Computed values

SiF₄* → SiF₃* + F* on Mo(110) already carrying 14.3 × 10¹⁴ Si adatoms/cm² (lateral cell area: 1.12 nm²) was studied in r2SCAN+rVV10//rev-vdW-DF2 (remark: the same calculation in rev-vdW-DF2 missed its lab check on clean surfaces' barriers), where its activation energy from the adsorbed reactant equals 0.99 eV, its ETS − E(separately adsorbed products) equals 1.35 eV and its transition-state energy referenced to the vapour-phase reactant equals 0.73 eV.
Within rev-vdW-DF2, the bond scission of adsorbed Ru(C₂H₅) that gives Ru(C₂H₄)* and H* on ruthenium (0001) (remark: this method missed its lab check; the barrier may be too low, as DFT didn't follow the whole path) is found to have an activation energy from the adsorbed reactant of 0.15 eV.
the reaction RhCp(CO)2* → Rh(CO)2* + (Cp)* on Rh(111) precovered with 1.9 (Cp) per nm² (lateral cell area: 1.57 nm²) was studied in r2SCAN+rVV10//rev-vdW-DF2 (remark: the same calculation in rev-vdW-DF2 missed its lab check on clean surfaces' barriers; DFT didn't follow the whole path; the slab's lower magnetic state isn't used), where its activation energy from the adsorbed reactant equals 0.83 eV and its transition-state energy referenced to the vapour-phase reactant equals -2.83 eV.
the reaction Ir(cod)(Cp)* → Ir(cyclo[CCH2CH2CHCHCH2CH2CH])(Cp)* + H* on Ir(111) (cod: 1,5-cyclooctadiene) was studied in RPBE//rev-vdW-DF2 (remark: the reactant is unbound in this method, so this means little), where its activation energy from the adsorbed reactant equals 1.46 eV.